When Na2CoIrS4 (0001) (space group P-3m1) (spin-paired calculation) is calculated with r²SCAN+rVV10 (remark: may be polar), the E_surf is 1.3 J/m².
When Ca2H3Br (space group P-3m1) is calculated with DFT-r2SCAN, the magnetic moment per atom is 0.0 μB/atom.
We ran DFT-r2SCAN on PdAc2O4 (space group I4/mmm) and found that its magnetic moment per atom is 0.0 μB/atom.
We ran DFT-HSE06 on NaInS2 (space group R-3m) and found that its calculated min. direct gap is 3.03 eV.
When Ba3SiO5 (space group I4/mcm) is calculated with DFT-r2SCAN, the theoretical density is 5.75 g cm⁻³, the E_hull (compound itself excluded from the hull) is -5 meV/atom and the cohesive energy (E_coh) is 5.93 eV atom⁻¹.
We ran r²SCAN+U on NaVTeO6 (space group Ima2) and found that its heat of formation is -1.8 eV atom⁻¹.
When LaCoSi (space group P4/nmm) is calculated with r²SCAN+rVV10 (remark: the magnetic order is undecided), the magnetic moment per atom is 0.0 μB/atom.
We ran DFT-r2SCAN on Ca6AlSbO2 (102) (space group P4/mmm) and found that its E_surf is 0.9 J/m².
When BaRh4Ge3 (space group P4/mmm) is calculated with DFT-r2SCAN, the surface energy γ of the lowest-energy face in its most stable termination is 0.86 J/m².
We ran r²SCAN+rVV10 on SrThIr (space group Cmcm) and found that its magnetic moment per atom is 0.0 μB/atom.
When 3C-SiC is calculated with DFT-PBEsol, the calculated energy band gap is 1.2 eV. As measured, it has a band gap of 2.3 eV (β, sphalerite, 298 K).
We ran DFT-r2SCAN on TmPtAs (space group P63/mmc) (remark: 4f moments left out) and found that its magnetic moment per atom is 0.0 μB/atom.
We ran DFT-r2SCAN on the Si(001) surface with an additional 3 Cl, 1 P and 1 Si atoms (configuration 082105) and found that its ΔE vs. initial structure is -1.89 eV.
When NpTe2 (space group P4/nmm) is calculated with DFT-r2SCAN, the heat of formation is -1.3 eV atom⁻¹.
When Li3AgTe2 (space group Cmcm) is calculated with DFT-r2SCAN, the magnetic moment per atom is 0.0 μB/atom.
When AlAs grown at 900 °C and anion share 0.85 with Cd and Te doping concentrations of 10^19 and 10^18.7 cm⁻³ is calculated with VASP (PBEsol with hybrid band edges) (remark: in holes, at the solubility limit), the base-10 logarithm of the doping limit per cm³ is 17.49.
When ErAlB4 (space group Pbam) is calculated with DFT-r2SCAN (remark: 4f moments left out), the magnetic moment per atom is 0.0 μB/atom.
We ran our DFT code (PBE, five facets) on AuIn2 (C1) at In richness 0.2 and found that its area fraction of the dominant facets is 40.2 %.
When LaScRu4 (0001) (space group P-3m1) is calculated with DFT-PBE, the work function is 2.4 eV.
When Cs2LiLuCl6 (space group Fm-3m) is calculated with DFT-r2SCAN, the theoretical density is 3.88 g cm⁻³, the E_hull (compound itself excluded from the hull) is -18 meV/atom and the cohesive energy (E_coh) is 3.95 eV atom⁻¹.
When Ba3BiO (100) (space group Pm-3m) is calculated with DFT-PBE, the E_surf is 0.3 J/m².
When the (101) facet of åkermanite (Ca2MgSi2O7) is calculated with DFT-r2SCAN, the E_surf is 1.0 J/m².
When Ag2SiSe3 (space group P1) is calculated with DFT-HSE06, the calculated energy band gap is 2.1 eV.
We ran VASP (PBE+U) on C in 10 nm of Ga19In17N36 and found that its defect level position above E_v is 0.7989 eV, its capture barrier for electrons is 0.300 eV, its decimal logarithm of the non-radiative Shockley–Read–Hall lifetime is -6.46 s and its IQE at an injection current density of 1000 A cm⁻² is 45.7 %.